DFT results

r2SCAN+rVV10 on rev-vdW-DF2 geometries run on adsorbate-free wurtzite-structure ZnO(101̄0), ordered monolayer of the carboxylic acid C12H25NO2 (R-COOH → RCOO* + H*, R = 11-aminoundecyl, H* on a surface anion), Γ = 4.47 molecules nm⁻², 3/cell (remark: not checked against measurements) finished: reaction energy per molecule (from the uncoated surface and the gas, negative if favourable) = -3.07 eV
DFT-PBEsol run on hydroxylated monoclinic HfO₂(1̄11) slab carrying 2.3 bridging and 2.3 terminal OH groups per square nanometer, band of the Mo-O stretch of O bonded to Mo (the higher in wavenumber of 2 such; one mode per cell) at the reacting site after the step O-H* + MoOCl4 → O-MoOCl3* + HCl, A_cell = 1.3 nm² (remark: such values missed their lab check in r2SCAN+rVV10; other bonds also changed, which the equation doesn't show; the product may have lower forms) finished: harmonic wavenumber = 996 cm-1
PBEsol on r2SCAN+rVV10 geometries run on (In, P) co-doped rutile TiO₂ with 1 In and 1 P on Ti sites in 16 formula units, minimum-energy configuration among those examined, no residual stress, sp. gr. Cm, rutile parent-cell axes (a ≤ b) (remark: not checked against measurements) finished: mean Born effective charge of Ti along a = 5.89 e, mean Born effective charge of Ti along b = 5.89 e, mean Born effective charge of Ti along c = 7.40 e, mean Born effective charge of P along a = 5.52 e, mean Born effective charge of P along b = 5.52 e, mean Born effective charge of P along c = 5.53 e
ωB97X-D3(BJ) run on gas-phase oxidative addition Rh(MeCp) + SiH4 → RhH(MeCp)(SiH3) (remark: a species has a lower isomer) finished: Hirshfeld charge on the Rh in the product = 0.24 e
r2SCAN with half a core hole run on amorphous In-Ga-O with In:Ga = 2:1, O atom (neighbours Ga at 1.85 Å (which has 4 O), In at 2.07 Å (6 O), In at 2.18 Å (6 O), In at 2.39 Å (6 O)), sample 7, generated by quenching, no defect introduced, smeared by 1 eV, energy axis anchored to the peak position measured for ZnO (remark: such values missed their lab check; a learned potential made the glass) finished: onset of the O K-edge absorption (where the cross-section reaches 0.25 Mb) = 532.23 eV, centroid of the O K-edge absorption (over 528 to 548 eV) = 539.06 eV, peak energy of the O K-edge absorption (1st of 3 peaks) = 534.2 eV, peak energy of the O K-edge absorption (2nd of 3 peaks) = 538.8 eV, peak energy of the O K-edge absorption (3rd of 3 peaks) = 546.1 eV
DFT-r2SCAN run on amorphous In-Zn-O with In:Zn = 1:1, O atom (neighbours In at 2.06 Å (which has 5 O), In at 2.08 Å (5 O), In at 2.36 Å (6 O), In at 2.51 Å (6 O)), undefected host, quenched structure no. 5 (remark: not checked against measurements; a learned potential made the glass) finished: initial-state O 1s binding-energy shift (relative to its element's mean in the defect-free film) = -0.08 eV
transition-state theory on RPBE with PBEsol's prefactor run on single Pt adatom at a close-packed step on the V(110) surface (remark: the same calculation in r2SCAN+rVV10 missed its lab check on barriers; the program warned about an electronic state; the prefactor is assumed, and may be tenfold off) finished: rate per path of descending the step by exchange (25 °C) = 1.1e+06 s⁻¹, rate per path of descending the step by exchange (100 °C) = 1.9e+07 s⁻¹, rate per path of descending the step by exchange (250 °C) = 4.6e+08 s⁻¹, rate per path of descending the step by exchange (400 °C) = 2.7e+09 s⁻¹
harmonic transition-state theory on optB88-vdW//rev-vdW-DF2 run on reaction of adsorbed Al(CH₃) with adsorbed H to form adsorbed Al and adsorbed CH₄ on Al-terminated NiAl(100) (remark: the same calculation in rev-vdW-DF2 missed its lab check on barriers) finished: log10 of the forward rate constant in s⁻¹ (200 °C, per site at unit coverages) = -8.6, log10 of the forward rate constant in s⁻¹ (300 °C, per site at unit coverages) = -4.9, log10 of the forward rate constant in s⁻¹ (400 °C, per site at unit coverages) = -2.3, log10 of the backward rate constant in s⁻¹ (300 °C, per site at unit coverages) = -1.2
r2SCAN+rVV10 run on a-SiO₂ terminated by OH at an areal density of 4.1 nm⁻², band of the antisymmetric Si-O stretch of O bonded to two Si (one mode per cell) at the reacting site before the step O-H* + O-SiMe2(NMe2)* → (O)2SiMe2* + HNMe2 (earlier: SiMe2(NMe2)2 binds at O-H and loses NMe2 as HNMe2), A_cell = 1.5 nm² (remark: one small patch, and a learned potential made the glass) finished: mean length of the stretching bonds = 1.635 Å, Cartesian force constant between the bond's two atoms (along the bond) = 23.4 eV/Å², share of the named motion in the band = 68 %
DFT-r2SCAN run on Ru (P6₃/mmc, No. 194), complex of an interstitial N atom and a substitutional S_Ru defect, cell with 96 lattice sites, defect–defect distance 4.33 Å, 1 bridging host atom, N 5-fold coordinated to Ru finished: change in the relaxation volume on pairing = -0.7 Å³, largest displacement of a host atom = 0.65 Å, Bader charge of N = -1.02 e, shortest N-Ru distance = 1.89 Å, Bader charge of S = -0.56 e, shortest S-Ru distance = 2.36 Å
ωB97M-V//ωB97X-D3(BJ) run on homogeneous gas reaction Nb(CH₃)₃Cl₂ + SiF₂ → Nb(SiF₂CH₃)(CH₃)₂Cl₂ (bond insertion) finished: Eckart tunneling factor at the highest transition state (100 °C) = 1, Eckart tunneling factor at the highest transition state (200 °C) = 1, Eckart tunneling factor at the highest transition state (300 °C) = 1, Eckart tunneling factor at the highest transition state (400 °C) = 1
DFT-r2SCAN run on amorphous Ga-Zn oxide (Ga:Zn = 1:5), Zn atom (bonded to 4 O; 2.92 Å from the defect) at an O vacancy holding one H (charge +1; as H on metal; the missing O was bonded to 5 Zn; nearest metals Zn at 2.1 Å, Zn at 2.1 Å, Zn at 2.4 Å, Zn at 2.4 Å and Zn at 2.8 Å) (remark: such values missed their lab check; a learned potential made the glass) finished: quadrupole coupling C_Q of ⁶⁷Zn = 35.2 MHz, field-gradient asymmetry η = 0.24
r2SCAN with HSE06 band edges run on rhombohedral AlF₃, interstitial argon (Arᵢ), each chemical potential set to the energy per atom of the pure element (remark: a lower state may be missing; not checked against measurements) finished: formation energy with Fermi level in mid gap = 3.62 eV, most stable charge with Fermi level in mid gap = 0.00 e
rev-vdW-DF2 run on bare Mo(110), band of the symmetric C-H stretch of CH3 bonded to Si (one mode per cell) at the reacting site after the step SiHMe3 → SiMe3* + H*, 1.1 nm² cell (remark: not checked against measurements; the product may have lower forms) finished: infrared intensity (per cell, field normal to the surface) = 9.9 km/mol
RPBE//r2SCAN+rVV10 run on Cl/CoSi₂(111) (Si-Co-Si trilayer termination) at 12.8 Cl nm⁻², from the clean surface, removal of one surface atom as Co(g), A = 1.10 nm² per surface cell (remark: not checked against measurements; a rebuilt layer, which a real surface needn't reach; an upper bound) finished: removal energy (at the easiest site found, with any ligands taken from the surface) = 5.58 eV
ωB97M-V//ωB97X-D3(BJ) run on gas-phase dissociation RhCp(CO)(thf) → RhCp(thf) + CO, thf: tetrahydrofuran (remark: not checked against measurements; far from the other functionals) finished: bond dissociation energy at 0 K = 1.92 eV
harmonic transition-state theory on rev-vdW-DF2 run on reaction Ir(C2H4)2(Cp)* + O* → Ir(C2H4)2* + cyclo[CH(O)CHCHCHCH]* on Ir(211) (remark: this method missed its lab check on barriers; an adsorbate's ring lies on the surface, and has nearly left its metal; the barrier may be far too high, as the path may not begin at the reactant's lowest pose; only an estimate, as no saddle converged) finished: log10 of the forward rate constant in s⁻¹ (200 °C, per site at unit coverages) = -11.7, log10 of the forward rate constant in s⁻¹ (300 °C, per site at unit coverages) = -7.2, log10 of the forward rate constant in s⁻¹ (400 °C, per site at unit coverages) = -4.0
r2SCAN+rVV10 run on Si adatom on Pd(100) (remark: this method missed its lab check on barriers; the slab's magnetism may be an artefact) finished: hopping diffusion barrier in the easiest direction = 1.705 eV, barrier for exchange with a surface atom = 0.566 eV
DD-r2SCAN run on diamond cubic Si (Fd-3m), Pt on Si's site next to S on Si's site, net spin 1 μB at charge +1 and 2 μB at charge 0 (remark: the spin is unsure; such values missed their lab check) finished: vertical emission energy if radiative (electron capture at charge +1) = 0.37 eV, vertical photoionization energy (electron release from charge 0) = 0.61 eV, vertical emission energy if radiative (hole capture at charge 0) = 0.54 eV, vertical photoionization energy (hole release from charge +1) = 0.77 eV
RPBE//r2SCAN+rVV10 run on AlN(0001) slab with F at three per four uppermost Al atoms, after 4.0 N per nm² were each swapped for 3 F, removal of one surface atom as AlF3(g), A = 1.00 nm² per surface cell (remark: not checked against measurements; a rebuilt layer, which a real surface needn't reach; an upper bound; the polar slab has an unscreened field) finished: removal energy (at the easiest site found, with any ligands taken from the surface) = 1.45 eV
rev-vdW-DF2 run on CH₃ adsorbed on the Cp-precovered, Al/Sc-terminated Al₃Sc(111) surface (3.0 Cp/nm²), lateral cell area: 2.03 nm² (remark: this method missed its lab check on clean surfaces; the surface itself rearranges; may include a further rebuilding of the surface; the clean surface's cell may differ in width) finished: change in adsorption energy from the clean surface (positive if weaker) = 0.17 eV
harmonic transition-state theory on rev-vdW-DF2 run on the reaction AlH(CH3)2* → Al(CH3)2* + H* on Al-terminated RuAl(100) precovered with 6.5 CH3 per nm², 1.07 nm² cell (remark: this method missed its lab check on clean surfaces' barriers; the barrier may be too high, as the path starts above the reactants' lowest state; the layer rearranges into a higher form than its reference, and a lower one may exist) finished: log10 of the forward rate constant in s⁻¹ (200 °C) = -1.9, log10 of the forward rate constant in s⁻¹ (300 °C) = 0.8, log10 of the forward rate constant in s⁻¹ (400 °C) = 2.7, log10 of the reaction probability per collision from the gas (300 °C, if the layer doesn't block it) = -9.0
DFT-r2SCAN run on amorphous In-Ga-Zn oxide (In:Ga:Zn = 4:1:1), In atom (bonded to 5 O; 3.81 Å from the defect) at interstitial H (charge -1; as a hydroxyl; nearest metals In at 2.6 Å, In at 2.6 Å, In at 2.7 Å, Ga at 3.1 Å and In at 3.1 Å) (remark: such values missed their lab check, which had only other elements; a learned potential made the glass; metals trap two of the electrons, and in HSE06 such forms are almost never as stable as charge +1; includes a lasting rearrangement of the glass) finished: quadrupole coupling C_Q of ¹¹⁵In = 290 MHz, field-gradient asymmetry η = 0.72
DD-RSH-CAM run on InAlP₂ (P4̄m2, No. 115), barium incorporated on the indium sublattice (Ba_In) (remark: a charge may not be stable; this method missed its lab check) finished: transition level above valence band (+1/0) = 0.66 eV, transition level below conduction band (+1/0) = 1.72 eV, transition level above valence band (0/-1) = 0.79 eV, transition level below conduction band (0/-1) = 1.59 eV
PW6B95-D3(BJ)//ωB97X-D3(BJ) run on reaction Si(CH₃)₂(N(CH₃)₂)(OH)(g) + H₂O(g) → Si(CH₃)(N(CH₃)₂)(OH)₂(g) + CH₄(g) (remark: the same calculation in ωB97M-V missed its lab check on activation energies) finished: activation enthalpy at 298 K (from separated reactants, singlet path) = 169.1 kJ/mol
DFT-r2SCAN run on MoSi₂ (I4/mmm, No. 139), brittle cleavage along a (001) sheet of Co solutes occupying Mo lattice sites, C11b structure, 2.44 Co per nm² or 1 per 4 primitive cells of the plane, charge-neutral cell, cleaved between atomic planes 1.33 Å apart, Si-terminated on both sides (remark: not checked against measurements) finished: change in the relaxed work of separation per Co atom (its segregation energy from the crystal to the new surface, negative if it embrittles) = -1.71 eV, relative change in the relaxed work of separation (from the pure crystal's) = -13.6 %, relaxed work of separation (both faces together) = 4.26 J/m²
HSE06 on r2SCAN geometries run on amorphous oxide with a metal composition of In:Ga:Zn = 5:1:6, O atom (bonded to 2 In and 2 Zn; to 2 In and 1 Zn without the defect; 3.92 Å from the defect) at an O vacancy holding one H (charge -1; as H on metal; the missing O was bonded to 3 In and 1 Ga; nearest metals In at 2.2 Å, In at 2.6 Å, Ga at 2.7 Å, In at 2.8 Å and In at 3.3 Å) (remark: such values missed their lab check; a learned potential made the glass; it may ionize in a larger cell; metals trap two of the electrons, and in HSE06 such forms are almost never as stable as charge +1) finished: quadrupole coupling C_Q of ¹⁷O = 2.74 MHz
harmonic transition-state theory on rev-vdW-DF2 run on reaction cyclo[CH2CH2CH2CHCH2CH2CHCH]* → cod* + H* on Al/Cu-terminated η2-CuAl(001) (axes b < c < a), cod: 1,5-cyclooctadiene (remark: this method missed its lab check on barriers) finished: log10 of the forward rate constant in s⁻¹ (200 °C) = -0.7, log10 of the forward rate constant in s⁻¹ (300 °C) = 1.9, log10 of the forward rate constant in s⁻¹ (400 °C) = 3.7, log10 of the backward rate constant in s⁻¹ (300 °C, per site at unit coverages) = 3.5
r2SCAN with semicore states run on amorphous oxide with a metal composition of In:Ga:Zn = 2:3:1, Zn atom (bonded to 5 O at 1.97 to 2.19 Å), undefected host, quenched structure no. 6 (remark: such values missed their lab check; a learned potential made the glass) finished: quadrupole coupling C_Q of ⁶⁷Zn = 14.9 MHz
r2SCAN+rVV10 run on bare Rh(111), Br atom (bonded to Ti, and to Rh of the surface) of intact adsorbed TiBr4, coverage 1.01 per nm² (remark: partly dissociated, with a bond stretched by over 18%) finished: bond length Br-Ti = 2.53 Å, bond length Br-Rh (to the surface) = 2.56 Å, height above the adsorbate-free surface's top heavy atom = 2.7 Å
optB88-vdW//PBE0-D3(BJ) run on gas-phase reaction CH2CHNCCH2 → CH2CN + CH2CH (remark: not checked against measurements) finished: reaction enthalpy at 298 K = 285.5 kJ/mol
r2SCAN with semicore states run on amorphous oxide with a metal composition of In:Ga:Zn = 1:4:1, O atom (bonded to 2 Ga and 1 Zn at 1.81 to 2.01 Å), undefected host, quenched structure no. 3 (remark: such values missed their lab check; a learned potential made the glass) finished: quadrupole coupling C_Q of ¹⁷O = 5.11 MHz